Simulation summary

r2SCAN meta-GGA predicts that MnGe₂Se₄ in Pnma, orthorhombic (temperature: 300) (remark: without scattering by spins) has a max. principal κL (300 K, BTE, r2SCAN) of 0.74 W/(m K), an isotopically pure average lattice thermal conductivity at room temperature (r2SCAN, BTE) of 0.64 W/(m K), a phononic thermal conductivity κph parallel to the crystallographic a axis at room temperature from the BTE at the r2SCAN level of 0.49 W/(m K), a phonon thermal conductivity along b at room temperature from r²SCAN Boltzmann transport calculations of 0.65 W/(m K) and a lattice thermal conductivity along [001] at room temperature obtained by solving the BTE with r2SCAN force constants of 0.74 W/(m K). r2SCAN meta-GGA gives half-Heusler HfPdSn in F-43m a max. principal κL (300 K, BTE, r2SCAN) of 15.42 W/(m K). r2SCAN meta-GGA gives ZnBa₂Sb₂ in Ibam, orthorhombic a max. principal κL (300 K, BTE, r2SCAN) of 1.69 W/(m K). r2SCAN+rVV10 predicts that tetragonal AGS (temperature: 300) has a max. principal κL (300 K, BTE, r2SCAN) of 1.02 W/(m K), an isotopically pure average lattice thermal conductivity at room temperature (r2SCAN, BTE) of 0.97 W/(m K), a r2SCAN BTE 4ph share of heat-carrying phonon scattering at room temperature of 34.0 %, a thermal-conductivity-weighted median phonon mean free path at room temperature from r2SCAN BTE calculations of 6.4 nm, a phononic thermal conductivity κph parallel to the crystallographic a axis at room temperature from the BTE at the r2SCAN level of 1.02 W/(m K) and a phonon thermal conductivity along b at room temperature from r²SCAN Boltzmann transport calculations of 1.02 W/(m K). Measurements on it find a thermal conductivity of 1.5 W/(m K) (in the basal plane, 293 K).